r²SCAN+D3(BJ)-ATM run on C13H10N4O5 in C2, monoclinic finished: electron effective mass m* = 3.63 m_0
DFT-PBEsol run on orthorhombic AgCNS, +3% isotropic strain within the (001) plane finished: electron effective mass m* = 0.67 m_0
DFT (r2SCAN) run on Pb2Mg2SSe3 in P3m1, trigonal, in the Pb2Cd2SSe3 lattice finished: electron effective mass m* = 0.47 m_0
mBJ run on BaMn2F6 in P-31m (remark: doubtful) finished: electron effective mass m* = 7.18 m_0
DFT-PBEsol run on Ga4AlP5 in R3m, rhombohedral, +0.8% isotropic strain within the (0001) plane finished: electron effective mass m* = 0.38 m_0
DFT-PBEsol run on HgBe7S5Se3 in P3m1, trigonal finished: electron effective mass m* = 0.73 m_0
MVS run on Hg4Se3S in Cc, monoclinic finished: electron effective mass m* = 0.36 m_0
hybrid DFT (HSE06) run on Fr2NaLiS2 in P-4m2, tetragonal finished: electron effective mass m* = 0.25 m_0
r²SCAN+D3(BJ) run on C14H12O8S4 in P-1, triclinic, +1% isotropic strain within the (001) plane (remark: doubtful) finished: electron effective mass m* = 3.15 m_0
mTASK run on MgZnSe2 in R3m finished: electron effective mass m* = 0.22 m_0
rSCAN run on MgZnMo2O8 in P2 finished: electron effective mass m* = 1.45 m_0
SG4 run on AlGaSSe2 in P1, triclinic finished: electron effective mass m* = 0.43 m_0
sX-LDA run on CuGa2PS2 in I-4m2, tetragonal finished: electron effective mass m* = 0.18 m_0
DFT (r2SCAN) run on Na2AgRhCl6 in Fm-3m, cubic finished: electron effective mass m* = 0.46 m_0
N12 run on BaSrTl4Se4 in P2/m, monoclinic, in the BaSrTl4S4 lattice finished: electron effective mass m* = 0.40 m_0
SCAN+rVV10 run on AgAlSiTe4 in I-4, tetragonal, +1.6% [001] uniaxial strain finished: electron effective mass m* = 0.46 m_0
r²SCAN+D3(BJ) run on C40H24S2 in P-1, at 2 GPa finished: electron effective mass m* = 0.58 m_0
DFT (LDA) run on ScCuS2 in R-3m, rhombohedral finished: electron effective mass m* = 0.69 m_0
HSE06+D3(BJ) run on C20H10N2 in P-1, triclinic finished: electron effective mass m* = 3.18 m_0
TPSS run on AlB4N5 in I-4, tetragonal finished: electron effective mass m* = 0.40 m_0
DFT (r2SCAN) run on C8H8BrNO2 in P21 finished: electron effective mass m* = 4.14 m_0
HSE06+D3 run on C8H4P2 in P21/c (remark: doubtful) finished: electron effective mass m* = 1.35 m_0
LMBJ run on Pb2ZnO3 in P-3m1, trigonal finished: electron effective mass m* = 0.33 m_0
DFT-PBEsol run on Zn3Ga2Se6 in R3, rhombohedral finished: electron effective mass m* = 0.13 m_0